Calculated properties

Task: estimate the r2SCAN+U result for iron(II) titanate (FeTiO3) [Cc, no. 9].
Answer: energy of formation -2.57 eV/atom
Experimentally, FeTiO3 (ilmenite, R-3) has a formation enthalpy of -1231.3 kJ/mol (298 K).

Task: estimate the r²SCAN result for bismuth oxyfluoride (BiOF) [Pbcm, no. 57].
Answer: energy of formation -1.95 eV/atom

Task: estimate the optB86b-vdW result for platinum(IV) sulfate (Pt(SO4)2) [P-3, no. 147].
Answer: energy of formation -1.01 eV/atom

Q: What does r2SCAN+rVV10 give for TlBiSe4 [P4/nbm, no. 125]?
A: The energy of formation is -0.28 eV/atom.

Task: estimate the r2SCAN+U result for BaMoO2F [P4/mmm, no. 123].
Answer: energy of formation -2.72 eV/atom

Task: estimate the r²SCAN result for KNaBa2Mg2Ga2Se8 [P-4, no. 81].
Answer: energy of formation -1.47 eV/atom

Q: What does r2SCAN+rVV10 give for CdSb2Te4 [R-3m, no. 166]?
A: The energy of formation is -0.22 eV/atom.

Task: estimate the r²SCAN result for Ba2Sn17 [Fd-3m].
Answer: energy of formation -0.14 eV/atom

Task: estimate the r2SCAN+U result for YCuO3 [Pnma, no. 62].
Answer: energy of formation -2.29 eV/atom

Q: What does r2SCAN+D4 give for AsP [R3m]?
A: The energy of formation is 0.07 eV/atom.

Task: estimate the r²SCAN result for Fe2TaGa [Fm-3m, no. 225].
Answer: energy of formation -0.15 eV/atom

Task: estimate the r²SCAN result for AgGaSi2As4 [I-4].
Answer: energy of formation -0.13 eV/atom

Task: estimate the r²SCAN result for Cd2SnTe3 [R3m, no. 160].
Answer: energy of formation -0.44 eV/atom

Task: estimate the vdW-DF3-opt2 result for zinc pertechnetate (ZnTc2O8) [P-3, no. 147].
Answer: energy of formation -1.53 eV/atom

Q: What does HSE give for Pt2TiO6 [P2/m, no. 10]?
A: The energy of formation is -1.33 eV/atom.

Task: estimate the HSE result for Sr2MgH2O2 [I4/mmm].
Answer: energy of formation -1.78 eV/atom